Simulation summary

| formula | space group | case | functional | remark | result |
|---|---|---|---|---|---|
| CsCl-type iron monosilicide | - | Ag-on-Fe substitution, dopant: Ag, 12.5% | optPBE-vdW | doubtful | DOS within ~0.4 eV of EF 0.633 states/eV per atom |
| Ag2Au2Sr | I4/mmm, no. 139 | Pb-on-Ag substitution, site fraction 1/10 | DFT-PBEsol | - | DOS within ~0.4 eV of EF 0.372 states/eV per atom |
| americium monoantimonide (AmSb) | R-3m, no. 166 | Zr-on-Am substitution, site fraction 1/14 | rVV10 | - | DOS within ~0.4 eV of EF 2.033 states/eV per atom; spin polarization near the Fermi level 7.52 %; total spin magnetic moment of the cell 6.557 μ_B; maximum atom-resolved spin moment 6.224 μ_B |
| OsRb2F6 | P-3m1, no. 164 | neutral Rb monovacancy, 27-atom simulation cell | DFT-r2SCAN | - | DOS within ~0.4 eV of EF 0.198 states/eV per atom; spin polarization near the Fermi level -99.96 %; total spin magnetic moment of the cell 7 μ_B |
| AuRh3Y4 | P4/mmm, no. 123 | Lu-on-Y substitution (13-fold site), site fraction 1/16 | DFT-PBEsol | - | DOS within ~0.4 eV of EF 0.550 states/eV per atom |
| CuAu-type IrNb | - | Cd-on-Ir substitution, site fraction 1/16 | DFT (LDA) | - | DOS within ~0.4 eV of EF 0.766 states/eV per atom |
| HfNiP | Pnma | V substituting for Hf, 1 in 8 | N12 | - | DOS within ~0.4 eV of EF 0.538 states/eV per atom |
| PdPt2Ca4 | R-3m, no. 166 | - | HISS+SOC | - | DOS within ~0.4 eV of EF 0.281 states/eV per atom |
| neptunium disilicide (NpSi2) | C2/c, no. 15 | Nb-on-Np substitution, site fraction 1/8 | optPBE-vdW | - | DOS within ~0.4 eV of EF 1.505 states/eV per atom; spin polarization near the Fermi level 8.20 %; total spin magnetic moment of the cell 3.914 μ_B; maximum atom-resolved spin moment 3.533 μ_B |
| AlGa2Pt2 | P-3m1, no. 164 | - | HISS | - | DOS within ~0.4 eV of EF 0.156 states/eV per atom |
| PdIrY2C | P4/mmm, no. 123 | - | r²SCAN+SOC | - | DOS within ~0.4 eV of EF 0.386 states/eV per atom |
| AlPt5Mg4 | P4/mmm, no. 123 | - | DFT-HSE06 | - | DOS within ~0.4 eV of EF 0.204 states/eV per atom |
| Al4Ni3Ru | P4/mmm, no. 123 | Cu-on-Ni substitution (next to 8 Al and 6 Ni), site fraction 1/12 | HISS | - | DOS within ~0.4 eV of EF 0.289 states/eV per atom |
| Mo3TiS8 | Pmm2, no. 25 | neutral interstitial O, 24-atom simulation cell | HSE03 | - | DOS within ~0.4 eV of EF 0.172 states/eV per atom |
| SnAg2SiTe4 | Fmm2, no. 42 | Cu-on-Sn substitution, site fraction 1/4 | DFT-PBEsol | - | DOS within ~0.4 eV of EF 0.231 states/eV per atom |
| TaRhCu4 | F-43m | Pd substituting for Cu, 3.12% Pd | DFT-PBEsol | - | DOS within ~0.4 eV of EF 0.427 states/eV per atom |
| Bi5ZnSr8 | I-4, no. 82 | - | DFT-PBEsol | - | DOS within ~0.4 eV of EF 0.410 states/eV per atom |
| RhRuLaAs2 | I-4m2, no. 119 | neutral Rh monovacancy, 25-atom simulation cell | HISS | - | DOS within ~0.4 eV of EF 0.339 states/eV per atom |
| Fe10GaAl5 | C2 | neutral Al vacancy (next to 8 Fe and 2 Ga), 32-atom cell | DFT-PBEsol | - | DOS within ~0.4 eV of EF 0.792 states/eV per atom; spin polarization near the Fermi level -34.36 %; total spin magnetic moment of the cell 39.75 μ_B; maximum atom-resolved spin moment 2.245 μ_B |
| Co2VB4 | Immm, no. 71 | - | DFT-PBEsol | - | DOS within ~0.4 eV of EF 0.413 states/eV per atom |
| Bi3SeS3 | P21/m | - | rev-vdW-DF2 | - | DOS within ~0.4 eV of EF 0.266 states/eV per atom |
| D022 NbAl3 | I4/mmm | Be substituting for Al (site 1 of 2), 3.7% Be | r²SCAN-L | - | DOS within ~0.4 eV of EF 0.213 states/eV per atom |
| Sn4Hf5 | P63/mcm, no. 193 | - | HSE03 | - | DOS within ~0.4 eV of EF 0.434 states/eV per atom |
| TaRhZn2 | P4mm | - | DFT-r2SCAN | - | DOS within ~0.4 eV of EF 0.412 states/eV per atom |
| InAu14Pd | Amm2, no. 38 | neutral interstitial H, 32-atom simulation cell | mBEEF | - | DOS within ~0.4 eV of EF 0.284 states/eV per atom |
| WNb5CN5 | Cm, no. 8 | neutral Nb monovacancy (site 1 of 5), 36-atom simulation cell | DFT-PBEsol | - | DOS within ~0.4 eV of EF 0.260 states/eV per atom |
| Sc4Ni5Zn | P4/mmm | neutral Zn vacancy, 40-atom cell | DFT-PBEsol | - | DOS within ~0.4 eV of EF 0.640 states/eV per atom |
| Al3AuY3Ge2 | P31m, no. 157 | - | DFT-HSE06 | - | DOS within ~0.4 eV of EF 0.353 states/eV per atom |
| rock salt cadmium(II) oxide | - | Pd-on-Cd substitution, site fraction 1/16 | DFT-PBEsol | doubtful: the average over energy may be far from the value at the Fermi level itself, and can even change the other way | DOS within ~0.4 eV of EF 0.180 states/eV per atom |
| Al2Pd9Nb | P4/mmm, no. 123 | - | DFT-r2SCAN | - | DOS within ~0.4 eV of EF 0.442 states/eV per atom |
| AlCo2Zr2 | Immm, no. 71 | neutral interstitial B, 30-atom simulation cell | DFT-r2SCAN | - | DOS within ~0.4 eV of EF 0.771 states/eV per atom |
| Pt6Ga8Si | R-3 | neutral Ga vacancy (6-fold site), 30-atom cell | HSEsol | - | DOS within ~0.4 eV of EF 0.176 states/eV per atom |